Task: estimate the PBEsol result for a (10-11)-oriented surface of Mo3N2 in R-3m, No. 166 (film thickness 7.3 Å).
Answer: surface energy 2.78 J/m2

Task: estimate the PBEsol result for Zr5Zn2Sn in Fmmm.
Answer: density of states within about 0.4 eV of the Fermi level 1.338 states/eV per atom

Task: estimate the PBEsol result for In2Ga2ZnCuO8 in Pm, No. 6.
Answer: volume 11.7 Å³/atom

Task: estimate the rev-vdW-DF2 result for a (11-20)-oriented surface of LaAlSi2 in P-3m1, No. 164 (film thickness 8.3 Å).
Answer: computed band gap 0.00 eV

Q: What does TM give for a sheet of SbAsO3 in P21/c (2 layers)?
A: The ionization potential is 5.91 eV.

Task: estimate the HSE06 result for a (001)-oriented surface of Li2O in P42/mnm, No. 136 (film thickness 4.6 Å).
Answer: mean distance to the nearest neighbour 1.782 Å, distance between the film's outermost nuclei 2.916 Å and shortest distance between two atoms 1.743 Å

Experimentally, bulk TiB (Pnma) has a band gap of 0 eV (a metal, no gap).
Q: What does PBEsol give for a (100)-oriented surface of TiB in Cmcm, No. 63 (film thickness 9.8 Å)?
A: The computed band gap is 0.00 eV.

Task: estimate the HSE06 result for the (11-20) surface of Sc4PtNi2Au in R-3m (11.4 Å film).
Answer: computed band gap 0.00 eV

Task: estimate the DD-PBE0+SOC result for Hf2Sn3S10 in P-3m1, No. 164.
Answer: computed widest gap near the Fermi level 1.950 eV and computed gap between filled and empty levels 1.950 eV

Q: What does LDA give for the (11-20) surface of MgHgI2 in R-3m (8.2 Å film) (remark: doubtful: the cells may differ in a second way, such as a distortion that only some of them made, so their differences needn't come from the stated change)?
A: The computed band gap is 2.37 eV.

Q: What does HSE06 give for a (001)-oriented surface of In2Cu2Sn in C2/c, No. 15 (film thickness 8.6 Å) (remark: doubtful: it includes the strain energy of another functional's geometry)?
A: The surface energy is 0.88 J/m2.

Task: estimate the HSE06+D3(BJ) result for Mo2Se3Te in Pm (remark: doubtful: it includes the strain energy of another functional's geometry).
Answer: formation energy -0.54 eV/atom

Q: What does DD-PBE0 give for ordered Sc0.75In0.25N in Cmmm, No. 65?
A: The computed widest gap near the Fermi level is 1.447 eV and the computed gap between filled and empty levels is 1.447 eV.

Q: What does MS-PBEl give for Heusler V3Al (remark: doubtful: it includes the strain energy of another functional's geometry)?
A: The formation energy is -0.12 eV/atom.

Task: estimate the r²SCAN result for MnCu2Al Heusler alloy.
Answer: formation energy -0.24 eV/atom

Q: What does PBEsol give for a neutral V(In) center (site 1 of 3) in ordered Sc0.4In0.6N in R3m, No. 160 (vs. pure elements, 30 atoms/cell)?
A: The formation energy is 6.49 eV.